Simulation summary

Q: What does M05-2X give for Zn6Te5S (Cm, monoclinic) ((001) in-plane biaxial strain of +2%, no out-of-plane cell relaxation)?
A: The calculated electronic band gap is 4.07 eV.

Q: What does DFT-HSE06 give for AlB3N4 (Pm, monoclinic) (-1.5% [001] uniaxial strain, lateral dimensions fixed)?
A: The calculated electronic band gap is 4.26 eV.